Relaxed structures from a DFT study of Ni on Ga's site at the Ga core of the perfect 60° dislocation in GaP (F-43m)

They can include metastable forms and reference structures, such as a clean host or a free molecule. Learned potentials proposed many of the starting structures, and made any amorphous part.

The defect in the dipole's cell (Ga287NiP288, charge -2, net moment 1 μB), relaxed in r2SCAN:
576
Lattice="18.2202 -18.9769 -0.8794 21.7806 18.9769 0.4988 0 0 15.4207" pbc="T T T"
P 23.887 -0.401 -0.21
Ga 26.057 0.458 -0.171
P 22.13 -3.558 0.001
Ga 17.621 -2.769 -0.015
Ga 24.351 -2.741 0.013
P 20.069 -6.721 0.144
Ga 22.289 -5.925 0.125
P 15.47 -3.609 0.068
P 19.852 -16.21 0.19
Ga 22.139 -15.412 0.19
P 22.298 -13.038 0.217
Ga 17.856 -12.255 0.246
Ga 24.571 -12.273 0.235
P 17.904 -9.891 0.246
P 24.623 -9.877 0.213
Ga 20.119 -9.088 0.203
P 26.882 -6.642 0.189
Ga 15.633 -5.958 0.203
P 29.166 -3.293 0.175
Ga 15.479 -15.431 0.252
P 15.642 -13.067 0.306
Ga 26.877 -9.061 0.252
Ga 29.135 -5.738 0.253
P 10.663 -0.66 0.266
Ga 13.517 -9.132 0.361
P 13.467 -6.8 0.361
Ga 11.186 -2.93 0.385
P 11.322 -9.915 0.484
Ga 31.604 -2.61 0.469
Ga 9.106 -6.136 0.588
P 38.907 -0.424 0.621
P 6.884 -6.788 0.693
P 9.097 -3.847 0.707
Ga 34.471 0.416 0.695
Ga 4.982 -2.751 0.842
P 32.131 -0.289 0.765
P 35.037 2.748 0.817
Ga 33.099 6.741 0.93
P 5.519 -0.431 1.035
Ga 7.868 0.296 1.045
Ga 1.177 0.42 1.002
Ga 30.862 3.746 0.985
P 30.882 6.062 1.029
P 8.487 2.631 1.107
P 28.768 2.822 1.149
Ga 28.666 9.873 1.124
Ga 10.911 3.321 1.231
P 10.88 5.778 1.212
Ga 26.497 6.811 1.199
P 13.133 9.088 1.232
P 26.457 9.136 1.215
P 24.337 5.942 1.309
Ga 13.127 6.663 1.282
P 19.876 9.077 1.33
Ga 15.391 9.877 1.301
Ga 22.093 9.882 1.307
P 22.147 12.245 1.335
P 15.455 12.266 1.304
Ga 17.726 13.034 1.347
Ga 24.363 13.064 1.297
P 15.624 2.727 1.411
Ga 17.842 3.54 1.441
Ga 24.482 3.583 1.383
P 17.696 5.913 1.36
Ga 19.917 6.708 1.358
P 17.924 15.4 1.403
P 24.534 15.422 1.374
Ga 20.206 16.21 1.415
P 13.865 -0.512 1.498
P 22.319 2.75 1.456
Ga 16.017 0.368 1.594
P 20.528 -0.421 1.675
P 27.351 -0.235 1.736
Ga 22.704 0.4 1.664
P 18.761 -3.573 1.933
Ga 20.95 -2.768 1.898
P 25.599 -3.479 1.973
Ga 14.348 -2.813 1.977
Ga 27.857 -2.55 2.026
Ga 18.78 -15.408 2.125
Ga 21.191 -12.243 2.145
P 21.245 -9.871 2.133
Ga 23.486 -9.078 2.13
P 16.745 -6.745 2.13
P 23.456 -6.696 2.067
Ga 18.935 -5.932 2.063
Ga 25.694 -5.862 2.092
P 16.539 -16.234 2.16
P 18.951 -13.043 2.165
Ga 14.582 -12.252 2.247
P 27.999 -9.91 2.197
Ga 16.803 -9.098 2.178
P 30.269 -6.607 2.21
P 14.61 -9.908 2.273
Ga 12.371 -6.036 2.304
Ga 32.562 -5.879 2.345
P 12.257 -3.715 2.291
Ga 10.222 -9.168 2.431
P 32.727 -3.503 2.385
P 10.202 -6.86 2.489
Ga 35.068 -2.754 2.456
P 35.607 -0.424 2.549
Ni 28.89 1.088 2.532
Ga 5.844 -5.973 2.645
Ga 37.873 0.397 2.551
P 5.932 -3.633 2.745
Ga 8.144 -2.974 2.675
Ga 31.171 0.647 2.799
Ga 34.06 3.619 2.768
P 34.164 5.955 2.836
P 2.206 -0.398 2.93
P 31.87 2.928 2.889
P 8.763 -0.706 2.998
Ga 4.497 0.41 2.961
P 5.009 2.751 2.995
Ga 7.362 3.476 3.029
Ga 27.685 3.743 3.03
P 7.465 5.875 3.049
Ga 29.79 6.821 2.969
P 29.771 9.136 3.027
P 27.596 6.066 3.096
Ga 9.751 6.634 3.119
Ga 12.01 9.939 3.14
P 12.172 2.612 3.197
P 14.304 5.888 3.232
Ga 23.237 6.731 3.24
P 16.521 9.078 3.239
P 23.186 9.089 3.228
Ga 25.38 9.908 3.163
P 25.413 12.251 3.21
Ga 12.62 0.24 3.316
P 25.585 2.794 3.305
Ga 14.411 3.496 3.299
P 21.041 5.919 3.29
Ga 16.545 6.696 3.275
Ga 18.762 9.867 3.258
P 18.826 12.238 3.275
Ga 21.066 13.041 3.273
P 21.262 15.405 3.336
Ga 23.508 16.239 3.317
P 19.004 2.748 3.392
Ga 21.198 3.554 3.369
Ga 26.024 0.438 3.549
P 17.198 -0.426 3.568
P 23.856 -0.402 3.62
Ga 19.377 0.392 3.568
Ga 17.622 -2.768 3.84
P 15.472 -3.607 3.923
P 22.128 -3.559 3.853
Ga 24.346 -2.738 3.851
P 19.851 -16.21 4.046
Ga 22.139 -15.412 4.046
P 20.069 -6.721 3.999
P 26.889 -6.633 4.041
Ga 22.287 -5.925 3.977
P 29.196 -3.264 4.02
Ga 15.494 -15.424 4.102
P 22.299 -13.038 4.073
Ga 17.86 -12.252 4.1
Ga 24.572 -12.271 4.089
P 17.905 -9.89 4.1
P 24.625 -9.874 4.067
Ga 20.12 -9.087 4.058
Ga 26.88 -9.055 4.105
Ga 15.635 -5.955 4.058
Ga 29.144 -5.715 4.104
P 10.662 -0.66 4.121
P 15.649 -13.063 4.158
Ga 13.521 -9.125 4.215
P 13.47 -6.795 4.216
Ga 11.185 -2.931 4.24
P 11.327 -9.9 4.338
Ga 31.674 -2.611 4.314
Ga 9.106 -6.137 4.443
P 6.883 -6.79 4.548
P 38.891 -0.418 4.487
P 32.393 -0.334 4.532
Ga 34.628 0.401 4.501
P 9.097 -3.847 4.562
Ga 4.982 -2.751 4.698
P 35.067 2.748 4.661
Ga 30.87 3.816 4.821
Ga 33.107 6.761 4.78
P 5.521 -0.431 4.891
Ga 7.869 0.297 4.901
Ga 1.169 0.42 4.864
P 30.885 6.114 4.881
Ga 29.219 0.722 4.974
P 8.488 2.631 4.963
P 28.715 3.025 4.973
Ga 26.507 6.79 5.049
Ga 28.667 9.87 4.978
Ga 10.912 3.321 5.086
P 10.881 5.778 5.066
Ga 13.127 6.664 5.137
P 13.134 9.088 5.087
P 26.461 9.122 5.073
Ga 24.48 3.59 5.209
P 17.697 5.913 5.216
P 24.338 5.946 5.164
Ga 19.918 6.708 5.212
P 19.876 9.076 5.186
Ga 15.391 9.88 5.158
Ga 22.094 9.881 5.163
P 22.148 12.245 5.191
P 15.453 12.27 5.162
Ga 17.723 13.037 5.206
Ga 24.363 13.064 5.153
P 24.534 15.422 5.23
P 15.624 2.727 5.267
P 22.321 2.752 5.311
Ga 17.842 3.54 5.296
P 17.919 15.404 5.264
Ga 20.202 16.215 5.273
P 13.865 -0.512 5.354
Ga 16.016 0.368 5.449
P 20.538 -0.418 5.534
P 27.197 -0.306 5.532
Ga 22.717 0.403 5.514
P 18.762 -3.571 5.789
P 25.582 -3.501 5.822
Ga 14.348 -2.812 5.832
Ga 20.953 -2.766 5.751
P 23.451 -6.703 5.92
Ga 18.936 -5.932 5.918
Ga 25.689 -5.878 5.943
Ga 27.83 -2.595 5.851
P 16.54 -16.234 6.017
Ga 18.781 -15.409 5.983
P 18.95 -13.043 6.021
Ga 21.19 -12.245 6.001
P 21.243 -9.873 5.987
Ga 16.804 -9.099 6.033
Ga 23.484 -9.083 5.984
P 16.746 -6.744 5.985
Ga 14.583 -12.254 6.098
P 14.61 -9.909 6.127
P 27.998 -9.909 6.051
P 30.269 -6.606 6.062
P 12.257 -3.714 6.146
Ga 12.371 -6.035 6.16
Ga 32.56 -5.878 6.208
Ga 10.223 -9.166 6.287
P 10.201 -6.859 6.345
P 32.724 -3.5 6.261
Ga 35.063 -2.75 6.321
P 35.598 -0.421 6.446
Ga 37.868 0.398 6.436
Ga 31.231 0.631 6.377
Ga 5.845 -5.973 6.5
Ga 8.144 -2.974 6.53
P 5.932 -3.633 6.601
Ga 34.055 3.613 6.598
P 31.863 2.911 6.696
P 34.164 5.952 6.682
P 2.206 -0.399 6.787
Ga 4.497 0.41 6.817
Ga 29.792 6.827 6.831
P 8.762 -0.706 6.854
P 5.009 2.751 6.851
Ga 7.362 3.476 6.885
Ga 27.658 3.732 6.919
P 7.465 5.876 6.904
P 29.77 9.14 6.888
P 27.601 6.057 6.969
Ga 9.751 6.635 6.973
Ga 12.01 9.939 6.993
Ga 25.382 9.906 7.015
P 12.172 2.612 7.052
P 14.304 5.888 7.087
P 21.041 5.919 7.146
Ga 16.546 6.696 7.13
Ga 23.236 6.731 7.095
P 16.521 9.078 7.095
P 23.186 9.089 7.084
Ga 18.763 9.866 7.114
P 18.826 12.237 7.131
P 25.413 12.25 7.064
Ga 21.067 13.041 7.128
Ga 12.62 0.24 7.172
P 19.005 2.748 7.248
P 25.567 2.804 7.158
Ga 14.411 3.496 7.155
Ga 21.198 3.555 7.222
P 21.262 15.405 7.191
Ga 23.508 16.238 7.174
P 17.198 -0.426 7.423
Ga 19.377 0.392 7.422
Ga 26.039 0.482 7.399
P 23.884 -0.401 7.48
P 22.129 -3.559 7.709
Ga 17.622 -2.768 7.695
Ga 24.349 -2.743 7.705
Ga 22.289 -5.926 7.832
P 15.472 -3.608 7.778
P 19.853 -16.21 7.903
Ga 22.139 -15.412 7.902
P 22.298 -13.038 7.928
Ga 24.571 -12.274 7.945
P 24.623 -9.877 7.922
Ga 20.12 -9.087 7.912
P 20.069 -6.721 7.854
P 26.883 -6.642 7.895
Ga 15.635 -5.956 7.912
P 29.166 -3.284 7.867
Ga 15.484 -15.427 7.952
P 15.644 -13.064 8.012
Ga 17.858 -12.254 7.954
P 17.904 -9.89 7.956
Ga 26.878 -9.062 7.96
Ga 29.136 -5.735 7.957
P 10.662 -0.66 7.977
Ga 13.521 -9.128 8.069
P 13.469 -6.797 8.07
Ga 11.186 -2.93 8.095
P 11.326 -9.906 8.192
Ga 31.615 -2.61 8.168
Ga 9.106 -6.137 8.299
P 32.179 -0.279 8.341
Ga 34.507 0.42 8.348
P 6.884 -6.788 8.405
P 9.097 -3.847 8.418
P 38.903 -0.423 8.351
P 35.044 2.752 8.508
Ga 4.982 -2.752 8.554
Ga 33.112 6.754 8.629
P 5.518 -0.431 8.748
Ga 1.175 0.42 8.724
Ga 30.904 3.784 8.654
P 30.891 6.089 8.73
Ga 7.867 0.296 8.756
P 8.487 2.631 8.818
P 28.737 3.015 8.846
Ga 28.667 9.873 8.837
Ga 10.911 3.321 8.941
P 10.88 5.778 8.921
Ga 26.501 6.801 8.907
P 13.133 9.088 8.941
P 26.46 9.129 8.93
P 24.338 5.944 9.022
Ga 13.127 6.663 8.992
P 19.876 9.076 9.043
Ga 15.391 9.878 9.014
Ga 22.094 9.881 9.019
P 22.147 12.245 9.047
P 15.455 12.266 9.019
Ga 24.364 13.062 9.009
P 15.625 2.727 9.123
Ga 24.473 3.589 9.08
P 17.697 5.913 9.071
Ga 19.918 6.708 9.069
Ga 17.725 13.035 9.062
P 17.922 15.401 9.122
P 24.534 15.42 9.087
Ga 20.205 16.211 9.13
P 13.866 -0.512 9.209
P 22.318 2.749 9.168
Ga 17.844 3.54 9.152
Ga 16.018 0.368 9.305
P 20.539 -0.42 9.388
P 27.163 -0.337 9.412
Ga 22.716 0.401 9.366
P 18.762 -3.572 9.644
Ga 20.953 -2.768 9.607
P 25.58 -3.506 9.681
Ga 14.349 -2.812 9.688
Ga 27.841 -2.642 9.731
Ga 29.066 0.88 9.666
Ga 18.776 -15.41 9.835
P 21.242 -9.874 9.843
Ga 23.483 -9.085 9.839
P 16.746 -6.743 9.84
P 23.45 -6.704 9.776
Ga 18.936 -5.932 9.773
Ga 25.689 -5.886 9.799
P 16.53 -16.235 9.867
P 18.948 -13.044 9.875
Ga 21.188 -12.246 9.856
P 27.998 -9.912 9.907
Ga 16.805 -9.097 9.888
P 30.267 -6.609 9.917
Ga 14.588 -12.249 9.955
P 14.611 -9.906 9.983
Ga 12.371 -6.036 10.015
P 12.258 -3.715 10.001
Ga 10.225 -9.168 10.142
Ga 32.558 -5.875 10.056
P 32.714 -3.491 10.101
P 10.202 -6.861 10.2
Ga 35.057 -2.749 10.169
P 35.549 -0.412 10.271
Ga 37.84 0.399 10.273
Ga 5.845 -5.974 10.357
Ga 8.144 -2.974 10.386
Ga 31.353 0.678 10.367
P 5.933 -3.634 10.456
Ga 34.086 3.63 10.46
P 34.168 5.963 10.54
P 2.204 -0.398 10.648
P 31.887 2.955 10.57
P 8.763 -0.707 10.709
Ga 4.496 0.41 10.675
P 5.008 2.751 10.707
Ga 7.361 3.476 10.741
Ga 29.803 6.819 10.684
P 29.773 9.133 10.74
Ga 27.656 3.762 10.797
P 7.465 5.875 10.759
P 27.602 6.074 10.825
Ga 9.75 6.633 10.829
Ga 12.01 9.935 10.848
P 12.172 2.611 10.907
P 14.304 5.888 10.942
P 23.187 9.086 10.939
Ga 25.382 9.903 10.875
P 25.414 12.248 10.92
Ga 12.62 0.239 11.026
P 25.574 2.801 11.019
Ga 14.41 3.496 11.009
P 21.042 5.917 11.002
Ga 16.545 6.695 10.986
Ga 23.237 6.728 10.955
P 16.521 9.078 10.951
Ga 18.762 9.867 10.97
P 18.826 12.238 10.988
Ga 21.066 13.041 10.984
P 21.261 15.405 11.05
Ga 23.507 16.238 11.029
P 19.007 2.747 11.104
Ga 21.199 3.553 11.084
P 17.202 -0.426 11.279
P 23.859 -0.412 11.343
Ga 19.382 0.392 11.28
Ga 25.999 0.475 11.306
P 15.472 -3.607 11.634
P 22.127 -3.562 11.566
Ga 17.623 -2.768 11.551
Ga 24.348 -2.752 11.57
P 20.068 -6.722 11.71
Ga 22.287 -5.929 11.689
P 29.172 -3.29 11.736
P 19.844 -16.211 11.757
Ga 15.491 -15.426 11.811
Ga 22.134 -15.413 11.757
P 22.295 -13.039 11.783
Ga 17.858 -12.254 11.811
Ga 24.569 -12.275 11.8
P 17.904 -9.89 11.811
P 24.622 -9.878 11.778
Ga 20.119 -9.088 11.768
Ga 26.878 -9.065 11.817
P 26.882 -6.644 11.753
Ga 15.635 -5.956 11.768
Ga 29.138 -5.745 11.817
P 10.663 -0.662 11.831
P 15.645 -13.064 11.869
Ga 13.521 -9.127 11.926
P 13.47 -6.797 11.926
P 11.326 -9.905 12.049
Ga 11.186 -2.932 11.95
Ga 31.632 -2.63 12.029
Ga 9.106 -6.139 12.154
P 38.868 -0.416 12.203
Ga 34.548 0.413 12.225
P 6.885 -6.793 12.259
P 9.097 -3.849 12.273
P 32.246 -0.314 12.261
Ga 4.984 -2.751 12.408
P 35.054 2.751 12.37
Ga 30.894 3.791 12.539
Ga 33.111 6.755 12.491
P 5.524 -0.431 12.601
Ga 7.871 0.297 12.611
Ga 1.155 0.42 12.577
P 30.89 6.094 12.593
P 8.489 2.631 12.673
P 28.729 3.022 12.717
Ga 28.669 9.866 12.692
Ga 10.912 3.321 12.797
P 10.881 5.778 12.777
Ga 13.127 6.663 12.847
Ga 26.506 6.789 12.78
P 13.133 9.088 12.797
P 26.462 9.12 12.788
P 17.696 5.911 12.925
P 24.34 5.94 12.879
Ga 19.917 6.707 12.924
P 19.876 9.075 12.896
Ga 15.39 9.882 12.868
Ga 22.093 9.88 12.873
P 22.149 12.243 12.9
P 15.45 12.274 12.872
Ga 17.722 13.04 12.916
Ga 24.363 13.064 12.861
P 24.536 15.421 12.939
P 15.623 2.727 12.977
P 22.325 2.749 13.026
Ga 17.842 3.539 13.007
Ga 24.485 3.585 12.957
P 17.912 15.41 12.976
Ga 20.196 16.215 12.985
P 13.865 -0.513 13.063
P 20.543 -0.419 13.248
Ga 16.016 0.367 13.158
Ga 22.723 0.402 13.245
P 27.158 -0.332 13.289
P 18.763 -3.571 13.5
P 25.58 -3.505 13.542
Ga 14.348 -2.813 13.543
Ga 20.954 -2.767 13.467
Ga 29.065 0.883 13.548
P 23.45 -6.704 13.633
Ga 18.937 -5.932 13.63
Ga 27.841 -2.636 13.597
P 16.526 -16.235 13.73
Ga 18.773 -15.411 13.694
P 18.947 -13.045 13.732
Ga 21.187 -12.246 13.712
P 21.242 -9.874 13.698
Ga 16.805 -9.098 13.744
Ga 23.483 -9.084 13.696
P 16.746 -6.744 13.696
Ga 25.689 -5.884 13.658
Ga 14.587 -12.25 13.812
P 14.611 -9.907 13.839
P 27.998 -9.912 13.764
P 30.267 -6.612 13.777
Ga 12.37 -6.037 13.871
Ga 32.556 -5.875 13.917
P 12.257 -3.716 13.856
Ga 10.224 -9.17 14
P 32.709 -3.491 13.973
Ga 35.051 -2.747 14.032
P 10.202 -6.862 14.056
Ga 37.828 0.399 14.146
Ga 5.845 -5.973 14.21
Ga 8.145 -2.974 14.24
P 35.53 -0.409 14.169
Ga 31.34 0.675 14.241
P 5.933 -3.633 14.31
Ga 34.086 3.628 14.322
P 31.893 2.947 14.434
P 34.168 5.96 14.399
P 2.208 -0.4 14.49
Ga 4.499 0.41 14.524
P 8.764 -0.706 14.564
P 5.009 2.751 14.56
Ga 7.362 3.476 14.595
P 7.465 5.875 14.614
Ga 29.798 6.815 14.552
P 29.773 9.13 14.598
Ga 27.686 3.726 14.736
P 27.607 6.051 14.691
Ga 9.75 6.633 14.684
Ga 12.01 9.934 14.705
Ga 25.379 9.911 14.725
P 12.172 2.612 14.762
P 14.304 5.888 14.797
Ga 16.545 6.695 14.839
Ga 23.235 6.729 14.81
P 16.521 9.078 14.803
P 23.186 9.088 14.793
Ga 18.762 9.866 14.823
P 18.827 12.237 14.838
P 25.413 12.253 14.773
Ga 21.067 13.041 14.836
Ga 12.621 0.24 14.881
P 25.585 2.786 14.884
Ga 14.41 3.496 14.865
Ga 21.198 3.554 14.938
P 21.039 5.918 14.855
P 21.263 15.404 14.897
Ga 23.509 16.237 14.881
P 19.004 2.747 14.957
P 17.195 -0.428 15.132
Ga 19.373 0.391 15.133
